{"compound": "β-Si3N4(0001) with 6.0 NH2 and 6.0 NH per nm²", "system": "reaction N-H* + SiH(NMe2)3 → N-Si(NMe2)3* + H2 (first ligand exchange), 1.50 nm² cell", "method": "transition-state theory on ωB97M-V//r²SCAN+rVV10", "remark": "r2SCAN+rVV10 missed its lab check on barriers", "lg(k/s⁻¹), adsorbed state → TS, at 100 °C": -14.8, "lg(k/s⁻¹), adsorbed state → TS, at 200 °C": -9.1, "lg(k/s⁻¹), adsorbed state → TS, at 300 °C": -5.3, "lg(k/s⁻¹), adsorbed state → TS, at 400 °C": -2.7}
{"compound": "elementary step Mo(NH)(CO)3* → Mo(NH)(CO)2* + CO* on the Mo/N termination of β-Mo2N(001)", "method": "harmonic transition-state theory on r²SCAN+rVV10//rev-vdW-DF2", "remark": "the same calculation in rev-vdW-DF2 missed its lab check on barriers; only an estimate, as no saddle converged", "log10 k_fwd (s⁻¹) at 200 °C": 8.4, "log10 k_fwd (s⁻¹) at 300 °C": 9.2, "log10 k_fwd (s⁻¹) at 400 °C": 9.7, "log10 of the backward rate constant in site⁻¹ s⁻¹ at 300 °C and unit coverages": 7.3}